{"compound": "ZB gallium arsenide", "system": "vacancy on the Ga sublattice adjacent to Se on the As site, charge 0, spin 1, about Cs symmetry, nucleus: As with 3 Ga at 2.44 to 2.47 Å, 3.63 Å from the atom with the most spin", "method": "r2SCAN on HSE06 geometries", "remark": "the ground state is unsure", "⁷⁵As nuclear quadrupole coupling constant [MHz]": 33.3, "Voronoi spin population of the atom [electrons]": 0.211}